transition-state theory on r2SCAN+rVV10 gives the reaction O-SiH2I* + H2O → O-SiH2(OH)* + HI (co-reactant's ligand exchange; following O-H* + SiH2I2 → O-SiH2I* + HI; the grafted Si is bonded to one O of the surface) on amorphous SiO2 with 4.1 OH per nm² (1.45 nm² cell) (remark: this method missed its lab check on barriers; one patch of a glass that a learned potential made) a common logarithm of the rate constant in s⁻¹ for the adsorbed reactant to cross the barrier at 300 °C of 5.9 and a common logarithm of the rate constant in s⁻¹ for the adsorbed reactant to cross the barrier at 400 °C of 6.6.

transition-state theory on r2SCAN+rVV10 predicts that the reaction Ge2H6(g) → GeH3* + GeH3* (dissociative adsorption; the two halves go to facing atoms of two dimer rows) at whichever two nearby dimer atoms give the lowest path (bare Si and bare Si) on clean Si(001)-2×1, calculated in a cell of four dimers (1.18 nm² cell) (remark: this method missed its lab check on barriers; a spin crossing wasn't calculated; a state with two lone dangling bonds may have a lower, spin-polarized form) has a common logarithm of the rate constant in s⁻¹ for the adsorbed reactant to cross the barrier at 800 °C of 9.8 and a common logarithm of the rate constant in s⁻¹ for the adsorbed reactant to cross the barrier at 1000 °C of 10.3.

transition-state theory on r2SCAN+rVV10 gives the reaction SnCl2(g) + H* → SnHCl2* (insertion in a surface bond) at a surface Ge atom next to Ge on H-covered Si(001)-2×1 (2.36 nm² cell) (remark: not checked against measurements) a lg(k/s⁻¹) for passage over the barrier from the adsorbed state at 800 °C of 6.5 and a lg(k/s⁻¹) for passage over the barrier from the adsorbed state at 1000 °C of 7.6.